Calculated properties

formula; space group; system; functional; remark; result
gamma-LiAlO2; -; +1% biaxial strain in the (001) plane, other dimensions held; PBEsol; -; "mean distance to the nearest neighbour 1.816 Å; shortest distance from Al to its first shell of neighbours 1.768 Å; longest distance from Al to its first shell of neighbours 1.781 Å"
Ba2SrPb3O9; Cmmm; -; r²SCAN; -; calculated band gap 0.00 eV
PdAuGe2; Pmn2_1; -; PBE; -; formation energy -0.18 eV per atom
FeCoPt; I4mm; -; PBEsol; doubtful; "mean distance to the nearest neighbour 2.490 Å; lattice constant c 10.33 Å"
MgZn3O4; P3m1; -; MACE-MPA-0 (machine-learned potential); -; volume 12.3 Å³ per atom
YNbO4; P-4m2; -; PBE; doubtful; electron effective mass 0.64 electron masses
Ge2Si5C5; Cm; at 8 GPa; MS2; doubtful: the cells may differ in a second way, such as a distortion that only some of them made, so their differences needn't come from the stated change; density of states within about 0.4 eV of the Fermi level 0.241 states/eV per atom
PdPtSe2S2; -; atomically thin sheet, +1.5% uniaxial strain along a shortest lattice vector; PBEsol; without LO-TO splitting; highest zone-center phonon 420 cm⁻¹